* cadmium selenide in Fm3̄m: GGA-PBEsol Hill shear modulus 30.26 GPa, modulus of elasticity (Hill average) 79.65 GPa, C11 125.1 GPa, C12 45.74 GPa, C44 25.21 GPa, Poisson's ratio ν_H in the Hill approximation 0.316; vs lab value: CdSe (P63mc): shear modulus 15.3 GPa, Young's modulus 50 GPa, Poisson's ratio 0.37
* SnZnPb₂Se₄ in P2/m: PET-OMAD-S (machine-learned potential) Hill shear modulus 21.01 GPa, modulus of elasticity (Hill average) 55.84 GPa, Poisson's ratio ν_H in the Hill approximation 0.329, polycrystalline P-wave velocity 3.304 km s⁻¹, polycrystalline shear wave velocity 1.668 km s⁻¹, θ_D from elastic constants 190.1 K
* AgMgSrSi₂ in I4̄m2: PET-OMat-S (machine-learned potential) Hill shear modulus 43.86 GPa, modulus of elasticity (Hill average) 105.4 GPa, C11 109.8 GPa, C12 24.50 GPa, C13 34.13 GPa, C33 126.7 GPa
* PdZrBa₂O₆ in Fm3̄m: MACE-MPA-0+D3(BJ) (machine-learned potential) Hill shear modulus 71.87 GPa, modulus of elasticity (Hill average) 184.3 GPa, C11 255.1 GPa, C12 84.14 GPa, C44 64.01 GPa, Poisson's ratio ν_H in the Hill approximation 0.282
* Mo₃Nb₂Hf in P4/mmm: PET-OMAD-S (machine-learned potential) Hill shear modulus 42.98 GPa, modulus of elasticity (Hill average) 119.2 GPa, C11 271.0 GPa, C12 134.4 GPa, C13 129.2 GPa, C33 261.1 GPa
* AlIn2GaTe2SeS in Cm: PET-OMat-S+D3(BJ) (machine-learned potential) Hill shear modulus 11.27 GPa, modulus of elasticity (Hill average) 29.36 GPa, largest normal-mode wavenumber at the simulation cell's Brillouin-zone center 365.0 cm⁻¹, alloy formation enthalpy from the Cm parent compounds In₃GaTe₂SeS and Al₃GaTe₂SeS 1.482 meV/atom, Poisson's ratio ν_H in the Hill approximation 0.303
* Al₇Ag in P2/m: MACE-MPA-0 (machine-learned potential) Hill shear modulus 23.59 GPa, modulus of elasticity (Hill average) 64.59 GPa, Poisson's ratio ν_H in the Hill approximation 0.369, polycrystalline P-wave velocity 5.525 km s⁻¹, polycrystalline shear wave velocity 2.519 km s⁻¹, θ_D from elastic constants 331.6 K
* VTiZrN₃ in Imm2: MACE-MPA-0 (machine-learned potential) Hill shear modulus 95.76 GPa, modulus of elasticity (Hill average) 253.1 GPa, Poisson's ratio ν_H in the Hill approximation 0.321, polycrystalline P-wave velocity 7.627 km s⁻¹, polycrystalline shear wave velocity 3.914 km s⁻¹, θ_D from elastic constants 600.4 K
* Mn₄CdSe₄Te in Cm: MACE-MPA-0 (machine-learned potential) (remark: not the ground state) Hill shear modulus 14.16 GPa, modulus of elasticity (Hill average) 38.26 GPa, Poisson's ratio ν_H in the Hill approximation 0.351, polycrystalline P-wave velocity 3.692 km s⁻¹, polycrystalline shear wave velocity 1.770 km s⁻¹, θ_D from elastic constants 194.0 K
* Cu₃Ru₂Mo₃ in P4̄m2: PET-OMat-S (machine-learned potential) Hill shear modulus 48.30 GPa, modulus of elasticity (Hill average) 135.0 GPa, C11 230.2 GPa, C12 203.4 GPa, C13 214.5 GPa, C33 264.6 GPa
* InNaRb₂Br₄ in P2/m: MACE-MPA-0 (machine-learned potential) Hill shear modulus 6.42 GPa, modulus of elasticity (Hill average) 16.85 GPa, Poisson's ratio ν_H in the Hill approximation 0.313, polycrystalline P-wave velocity 2.628 km s⁻¹, polycrystalline shear wave velocity 1.371 km s⁻¹, θ_D from elastic constants 135.6 K
* LaAuO₂ in R3̄m: GGA-PBEsol Hill shear modulus 20.06 GPa, modulus of elasticity (Hill average) 56.66 GPa, C11 154.8 GPa, C12 68.69 GPa, C13 81.69 GPa
* Ge₅SSe₂Te₂ in Cm: GGA-PBEsol Hill shear modulus 31.92 GPa, modulus of elasticity (Hill average) 77.75 GPa, Poisson's ratio ν_H in the Hill approximation 0.218, polycrystalline P-wave velocity 3.905 km s⁻¹, polycrystalline shear wave velocity 2.345 km s⁻¹
* ZrTiN2 in P-6m2: PET-OMAD-S (machine-learned potential) Hill shear modulus 140.8 GPa, modulus of elasticity (Hill average) 351.6 GPa, C11 437.1 GPa, C12 146.5 GPa, C13 104.3 GPa, C33 510.7 GPa
* SnAlY in P6̄m2: PET-OMat-S (machine-learned potential) Hill shear modulus 24.10 GPa, modulus of elasticity (Hill average) 64.45 GPa, C11 103.2 GPa, C12 67.83 GPa, C13 47.67 GPa, C33 76.98 GPa
* CsRbLi2TiSe4 in P2: PET-OMAD-S+D3(BJ) (machine-learned potential) Hill shear modulus 13.43 GPa, modulus of elasticity (Hill average) 33.63 GPa, Poisson's ratio ν_H in the Hill approximation 0.252, polycrystalline P-wave velocity 3.113 km s⁻¹, polycrystalline shear wave velocity 1.793 km s⁻¹, θ_D from elastic constants 199.3 K
* PbGeO₄ in Pnc2: GGA-PBEsol Hill shear modulus 19.48 GPa, modulus of elasticity (Hill average) 55.98 GPa, Poisson's ratio ν_H in the Hill approximation 0.437, polycrystalline P-wave velocity 4.583 km s⁻¹, polycrystalline shear wave velocity 1.531 km s⁻¹
* Al₄CuTa in P4/mmm: MACE-MPA-0 (machine-learned potential) Hill shear modulus 29.42 GPa, modulus of elasticity (Hill average) 81.20 GPa, C11 115.5 GPa, C12 113.2 GPa, C13 94.53 GPa, C33 194.6 GPa
* Zr₃Hf₃As₃P₂N in Cm: PET-OMAD-S (machine-learned potential) Hill shear modulus 84.50 GPa, modulus of elasticity (Hill average) 211.2 GPa, largest normal-mode wavenumber at the simulation cell's Brillouin-zone center 416.8 cm⁻¹, alloy formation enthalpy from the R3m parent compounds HfZrAsP and HfZrAsN 42.02 meV/atom, Poisson's ratio ν_H in the Hill approximation 0.250, polycrystalline P-wave velocity 5.381 km s⁻¹
* Al₄P₂AsSb in P3m1: PET-OMat-S (machine-learned potential) Hill shear modulus 35.10 GPa, modulus of elasticity (Hill average) 89.34 GPa, C11 109.8 GPa, C12 41.71 GPa, C13 37.69 GPa, C33 138.0 GPa
* In4Al3P6Sb in Cm: PET-OMAD-S (machine-learned potential) Hill shear modulus 31.38 GPa, modulus of elasticity (Hill average) 81.43 GPa, Poisson's ratio ν_H in the Hill approximation 0.297, empirical-model Hv 4.738 GPa, polycrystalline P-wave velocity 5.117 km s⁻¹, polycrystalline shear wave velocity 2.748 km s⁻¹
* Sn₂AlLiO₆ in R3: rigid-ion Morse (force field) Hill shear modulus 100.6 GPa, modulus of elasticity (Hill average) 250.6 GPa, C11 313.1 GPa, C12 106.1 GPa, C13 89.81 GPa, C33 284.0 GPa
* Ga₃PAs₂ in Imm2: PET-OMAD-S (machine-learned potential) Hill shear modulus 39.05 GPa, modulus of elasticity (Hill average) 98.60 GPa, Poisson's ratio ν_H in the Hill approximation 0.262, empirical-model Hv 5.897 GPa, polycrystalline P-wave velocity 4.947 km s⁻¹, polycrystalline shear wave velocity 2.808 km s⁻¹
* magnesium cyanamide in C2/m: GGA-PBEsol (remark: doubtful: it relaxed to a cell whose proportions differ from the given one's by over 8%) Hill shear modulus 25.61 GPa, modulus of elasticity (Hill average) 70.92 GPa, C11 147.4 GPa, C12 45.23 GPa, C13 60.40 GPa, C33 381.9 GPa